Task: estimate the r²SCAN+U result for the Nb9MoO25 (100) surface in C2 (O termination above Nb, O (out of NbO), a half layer of O, Nb (out of NbO), O, O and O).
Answer: average surface stress (fxx + fyy)/2 (positive in tension) 2.1 N/m

Q: What does r²SCAN+rVV10 give for the Cd2Zn2Te3Se (11-1) surface in C2 (Te termination above CdZn and, on the other side, CdTe termination above ZnTe)?
A: The surface energy averaged over both terminations is 0.42 J m-2 and the isotropic part of the mean tensile surface stress is 0.3 N/m.

Q: What does r²SCAN on a learned potential's paths give for interstitial Ge diffusion in orthorhombic PtGe (path: the easiest that leads in all three directions)?
A: The migration energy for three-dimensional diffusion is 0.95 eV.

Q: What does r2SCAN give for the (130) surface of Sc6AsS4 in Cmcm (ending in half a plane of ScAs over Sc)?
A: The surface energy per unit area is 0.79 J m-2.

Task: estimate the r2SCAN result for an oxygen divacancy (Va_O–Va_O) in B1 MgO.
Answer: (4+/3+) charge transition level above the VBM 0.84 eV, (3+/2+) charge transition level above the VBM 1.60 eV, (2+/+) charge transition level above the VBM 2.32 eV and (+/0) charge transition level above the VBM 3.34 eV

Q: What does r2SCAN give for the Cu2Sb-type MnAlGe (100) surface (MnAlGe termination above MnAlGe)?
A: The surface energy per unit area is 1.30 J m-2.

Task: estimate the r2SCAN result for the PtAuIn2 (0001) surface in P-3m1 (a half layer of Au termination above In).
Answer: change in distance of the outermost Au atoms from the slab midplane on relaxation -0.12 Å

Task: estimate the r²SCAN with HSE06 band edges result for O on As's site in chalcopyrite BeSnAs2 in I-42d.
Answer: (+/0) charge transition level above the VBM 0.03 eV, (+/0) charge transition level below the CBM 1.31 eV, (0/-) charge transition level above the VBM 0.09 eV, (0/-) charge transition level below the CBM 1.24 eV, (-/2-) charge transition level above the VBM 0.98 eV and (-/2-) charge transition level below the CBM 0.35 eV

Task: estimate the r²SCAN+U result for a random alloy of V0.9Ti0.1O2 in Pnma.
Answer: ΔHf -2.49 eV/atom

Q: What does r²SCAN with HSE06 band edges give for interstitial As in Cu3AsS4 in Pmn21 (in the growth that favours it most) (remark: further charges may be stable)?
A: The defect formation energy at mid-gap is 2.99 eV.

Q: What does HSE06 give for the (11-1) surface of VPS4 in C2/m (ending in S over S, P and V, from the bulk band edges)?
A: The IP is 6.72 eV.

Task: estimate the r²SCAN with HSE06 band edges result for Mg on the Ga site (Mg_Ga) in ZnGaAsS in R3m.
Answer: (0/-) charge transition level above the VBM 0.04 eV and (0/-) charge transition level below the CBM 1.87 eV

Q: What does HSE06 give for the Ag2CdSiSe3S (001) surface in Cm (a half layer of Ag termination above Se, from the bulk band edges)?
A: The electron affinity (EA) is 4.01 eV.

Task: estimate the r²SCAN with HSE06 band edges result for Li on the Zn site (Li_Zn) in HgZn2S3 in Fdd2 (site 8a at 0 0 0.5, in the growth that favours it most).
Answer: formation energy at the VBM for charge state +1 1.03 eV, formation energy at the VBM for charge state 0 1.06 eV and formation energy at the VBM for charge state -1 1.11 eV

Task: estimate the r²SCAN with HSE06 band edges result for S on Sb's site in alpha-AgSbS2 in C2/c.
Answer: number of singly occupied orbitals in the +1 charge state 0.00, number of singly occupied orbitals in the 0 charge state 1 and number of singly occupied orbitals in the -1 charge state 0.00

Q: What does r2SCAN give for the Mg2AsN3 (110) surface in Cmc21 (N termination above MgAsN)?
A: The surface energy per unit area is 1.68 J m-2.

Task: estimate the r²SCAN with HSE06 band edges result for O on F's site in Ba3HfF10 in Cmcm (site 8g at 0.16 0.6 0.25, in the growth that favours it most).
Answer: formation energy at the VBM for charge state +3 -1.71 eV, formation energy at the VBM for charge state +2 -1.58 eV, formation energy at the VBM for charge state +1 -0.27 eV, formation energy at the VBM for charge state 0 1.86 eV and formation energy at the VBM for charge state -1 5.91 eV

Task: estimate the r2SCAN result for the CaSn2O5 (010) surface in P-1 (O termination above O and Ca, from the bulk band edges).
Answer: electron affinity (EA) 4.20 eV

Task: estimate the r²SCAN+rVV10 result for a neutral vacant Sb site (Va_Sb) in Ga4Sb3As in P-43m (Sb-rich).
Answer: energy of formation with atoms fixed at their unrelaxed positions 3.54 eV

Task: estimate the r2SCAN result for paired Al-on-V and V-on-Al antisites in AlV3O9 in C2/c (charge: 0).
Answer: energy cost of swapping two nearby atoms 1.82 eV

Q: What does HSE06 give for a substitutionally disordered alloy of Ba2VAsO7 in P-1?
A: The calculated electronic band gap is 5.25 eV.

Q: What does r²SCAN with HSE06 band edges give for a vacant P site (Va_P) in Cu4SiP8 in I41/a (site 16f at 0.15 0.48 0.1, in the growth that favours it most) (remark: further charges may be stable)?
A: The defect formation energy at mid-gap is 1.88 eV.

Task: estimate the r2SCAN result for a neutral Cu vacancy in Y2Cu(SO4)2(TeO3)2 in P-1 (Cu-rich).
Answer: formation energy 3.13 eV

Task: estimate the r2SCAN result for the Sc3In2Ga (100) surface in P4/mmm (3 Sc termination above In2Ga and, on the other side, In2Ga termination above 3 Sc).
Answer: surface energy averaged over both terminations 1.43 J m-2 and isotropic part of the mean tensile surface stress 0.7 N/m

Task: estimate the r2SCAN result for the Rh_Si–Si_Rh double antisite in DyRh2Si2 in I4/mmm (charge: 0).
Answer: energy cost of swapping two nearby atoms 3.19 eV

Task: estimate the HSE06 result for a complex of Ga on the Zr site and Al on the Zr site (Ga_Zr–Al_Zr) in monoclinic ZrO2 in P21/c.
Answer: M_tot (q = 0) 0 μ_B and M_tot (q = -2) 0 μ_B

Q: What does r2SCAN give for the VCr2C2 (130) surface in Cmcm (V termination above C)?
A: The surface energy per unit area is 2.04 J m-2.

Task: estimate the r²SCAN with HSE06 band edges result for O on F's site in Na3Sn2ClF6 in R-3c (in the growth that favours it most) (remark: further charges may be stable).
Answer: defect formation energy at mid-gap 1.72 eV

Q: What does r2SCAN give for carlfriesite (CaTe3O8)?
A: The ΔHf is -1.54 eV/atom.

Q: What does DD-RSH-CAM give for N on the S site (N_S) in Ba3ThSe5S2 in Imm2?
A: The (+/0) charge transition level above the VBM is 0.54 eV, the (+/0) charge transition level below the CBM is 2.41 eV, the (0/-) charge transition level above the VBM is 1.70 eV and the (0/-) charge transition level below the CBM is 1.25 eV.

Task: estimate the r²SCAN+rVV10 result for Ge and Ti on each other's sites in TiGeTe6 in C2/m (charge: 0).
Answer: energy cost of swapping two nearby atoms 0.98 eV

Q: What does r²SCAN with HSE06 band edges give for a vacant O site (Va_O) in diopside (CaMgSi2O6) in C2/c (site 8f at 0.14 0.25 0.68, in the growth that favours it most) (remark: further charges may be stable)?
A: The formation energy at the VBM for charge state +2 is -5.94 eV, the formation energy at the VBM for charge state +1 is -1.84 eV and the formation energy at the VBM for charge state 0 is 1.27 eV.